{"formula": "amorphous SiO2 with 4.1 Si-CH3 per nm²", "case": "surface Si atom (bonded to 3 O and C; 1.6 Å below the surface's top heavy atom; one of 4 alike)", "xc": "HSE06 ΔSCF on r2SCAN+rVV10 geometries", "remark": "its lab check passed, but had no case like this; one small patch, and a learned potential made the glass", "Si 2p3/2 binding energy (referenced to the vacuum level, calibrated to one measured line) [eV]": 107.46, "Si 2p3/2 binding energy shift relative to the substrate peak [eV]": -0.65}
{"formula": "Mo", "sg": "Im-3m", "case": "free-standing 0.6 nm diameter [111] nanowire, 5 atoms per repeat, 300 K, current along the wire", "xc": "PBEsol + non-self-consistent spin-orbit coupling on rescaled r2SCAN geometries", "remark": "not checked against measurements", "ballistic conductance G_b [G₀]": 6.00, "G_ballistic/A [×10¹⁵ S/m²]": 1.64, "ballistic G/A as a fraction of the bulk value": 1.28, "σ/σ_bulk in the constant relaxation time approximation with τ = τ_bulk": 0.913}
{"formula": "amorphous In-Ga-Zn oxide (In:Ga:Zn = 2:1:2)", "case": "In atom (neighbours O at 2.06, 2.07, 2.09, 2.21 and 2.31 Å; nearest metal Zn at 2.92 Å; 5.73 Å from the defect) at an O vacancy holding one H (charge 0; as H on metal; the missing O was bonded to 1 In, 1 Ga and 1 Zn; nearest metals Ga at 1.8 Å, Zn at 1.9 Å, In at 2.7 Å, Zn at 3.0 Å and Zn at 3.3 Å)", "xc": "r2SCAN meta-GGA", "remark": "not checked against measurements; a learned potential made the glass; it may ionize in a larger cell; this method's Ga and In couplings were 30 to 70% too small in two measured radicals; the isotropic part lacks core polarization; this form is never the stable one in HSE06", "Fermi contact term for ¹¹⁵In [MHz]": 140, "principal value of A(¹¹⁵In) with the smallest magnitude [MHz]": 136, "¹¹⁵In HFCC (intermediate-magnitude principal component) [MHz]": 137, "principal value of A(¹¹⁵In) with the largest magnitude [MHz]": 146}
{"formula": "gas-phase dissociation ZrMe2⁻ → ZrMe + CH3⁻", "xc": "ωB97M-V//ωB97X-D3(BJ)", "remark": "not checked against measurements; a ground state's spin is unsure", "dissociation energy (T = 0 K) [eV]": 3.59}
{"formula": "a Ge dangling bond (backed by two Ge and one O) near the interface of GeO2 on Ge(001)", "case": "0.8 Å into the Ge from interface 1", "xc": "HISS", "remark": "one site in one model; the same calculation in HSE06 failed its lab check on Si and SiC", "effective U for charge state 0 [eV]": 0.45}
{"formula": "NH₂/NH-terminated β-Si₃N₄(101̄0) (4.5 NH₂ nm⁻², 4.5 NH nm⁻²)", "case": "band of the wag of NH2 bonded to Si (mixed with the motion of the slab's own bonds; Si-N stretch of NH2 bonded to Si; 6 modes per cell), A_cell = 1.3 nm²", "xc": "r2SCAN+rVV10", "remark": "less sure, as it couples to atoms that were held", "relative contribution of the named vibration to the band [%]": 63}
{"formula": "interstitial O in amorphous In-Zn oxide (In:Zn = 2:1)", "case": "charge -1, with O bonded to Zn at 2.02 Å, In at 2.10 Å, In at 2.17 Å, In at 2.65 Å", "xc": "r2SCAN meta-GGA", "remark": "a learned potential made the glass", "Bader charge on that O atom [e]": -1.14}
{"formula": "antipolar Pbca phase of ZrO₂ with Gd substituted on 6.25% of the cation sites and 1.56% of the O sites vacant for charge compensation", "case": "in-plane cell vectors of the polar phase's (111) plane scaled by -2% biaxial strain, own orientation of lowest energy, one special quasi-random Zr₃₀Gd₂O₆₃ cell", "xc": "r2SCAN+rVV10", "average AIM (Bader) charge of Gd [e]": 2.18, "average AIM (Bader) charge of Zr [e]": 2.68, "average AIM (Bader) charge of O [e]": -1.35}
{"formula": "an isolated pair of neutral F and Al atoms", "case": "lowest electronic state found, relative to the separate atoms", "xc": "scalar-relativistic Hartree-Fock", "remark": "not checked against measurements", "E_int at R = 0.1 Å [eV]": 8858.1, "E_int at R = 0.125 Å [eV]": 6222.6, "E_int at R = 0.15 Å [eV]": 4603.9, "E_int at R = 0.2 Å [eV]": 2782.0, "E_int at R = 0.25 Å [eV]": 1795.5, "E_int at R = 0.3 Å [eV]": 1195.7}
{"formula": "TiO₂:Al (rutile, 2 Al_Ti + 1 V_O in 16 f.u.)", "case": "film orientation: (101), biaxial strain: +2%, space group: P1, configuration: lowest in energy found, axes: ideal rutile cell", "xc": "PBEsol on r2SCAN+rVV10 geometries", "remark": "not checked against measurements; the rutile cell can't hold a distortion that may lower it; for one orientation of the dopants", "⟨Z*_aa⟩ of O [e]": -2.63, "mean oxygen dynamical effective charge along the b axis [e]": -2.66, "Born effective charge along c averaged over all O ions [e]": -3.38}
{"formula": "wurtzite AlN with 4.17% Sc on the cation sublattice", "case": "cell relaxed to zero stress, single Al₄₆Sc₂N₄₈ SQS, all units switched together via the layered hexagonal phase", "xc": "r2SCAN+rVV10", "remark": "this method missed its lab check; real films switch at far lower fields", "intrinsic E_c from the steepest slope of the path (forward) [MV/cm]": 29.0, "theoretical intrinsic coercivity from the steepest slope of the polarization-reversal path, backward [MV/cm]": 29.0}
{"formula": "Co(CH₂CHCH₂)(CO)₃ + HCOOH → Co(HCOO)(CO)₃ + CH₃CHCH₂ (gas-phase protonolysis)", "xc": "ωB97X-D3(BJ)", "entropy of activation at 298 K and 1 bar relative to the separated reactants on the triplet path [J/(mol K)]": -126.3, "ZPE correction to ΔH‡ (triplet surface, relative to separated reactants) [kJ/mol]": -22.3}
{"formula": "clean Cu(111)", "case": "ordered monolayer of the phosphonic acid C6H6F9O3P (R-PO(OH)2 → RPO3H* + ½ H2, R = 1H,1H,2H,2H-perfluorohexyl), 2.6 molecules/nm², 1 per cell", "xc": "rev-vdW-DF2", "remark": "this kind of calculation missed its lab check", "molecular layer thickness, taken as the vertical distance from the uncoated surface's top atom to the layer's top atom, H not counted [angstrom]": 9.2}
{"formula": "free pair of neutral xenon and iridium atoms", "case": "lowest-lying state found, central collision (b = 0), energy in the centre-of-mass frame", "xc": "scalar-relativistic Hartree-Fock", "remark": "not checked against measurements; lacks spin-orbit coupling, which matters here", "closest-approach distance at 1 eV [angstrom]": 2.632, "closest-approach distance at 3 eV [angstrom]": 2.234, "closest-approach distance at 10 eV [angstrom]": 1.865, "closest-approach distance at 30 eV [angstrom]": 1.586, "closest-approach distance at 100 eV [angstrom]": 1.290}
{"formula": "the aqueous cleavage of the Si-O bond of Si(CH3)3-OSiH3 (a cluster model of a low-k organosilicate) by NH2OH (by its O)", "case": "3 further explicit waters, etchant at 1 mol/L, associative path", "xc": "PBE0-D3(BJ)/SMD//B3LYP-D4", "remark": "this method missed its lab check", "G_rel of the reactant complex (RC) at 25 °C, with the infinitely separated reactants set to zero [kJ/mol]": 29.3, "ΔG‡(TS1) vs. separated reactants (Si–O formation, 25 °C) [kJ/mol]": 97.5, "ΔG(separated reactants → intermediate adduct) at 25 °C [kJ/mol]": 90.5, "G(TS2) − G(separated reactants) for the Si–O bond-breaking step at 25 °C [kJ/mol]": 113.8, "Gibbs free energy of the product complex relative to the separated reactants at 25 °C [kJ/mol]": 44.2}
{"formula": "amorphous 5:1:3 indium-gallium-zinc oxide", "case": "O atom (bonded to 3 In and 1 Zn; 2.51 Å from the defect) at interstitial H (charge -1; as a hydroxyl; nearest metals Zn at 2.5 Å, Zn at 2.6 Å, Zn at 2.6 Å, In at 2.9 Å and In at 2.9 Å)", "xc": "LAK on r2SCAN geometries", "remark": "such values missed their lab check; a learned potential made the glass; metals trap two of the electrons, and in HSE06 such forms are almost never as stable as charge +1; includes a lasting rearrangement of the glass", "oxygen-17 quadrupolar coupling C_Q [MHz]": 1.77}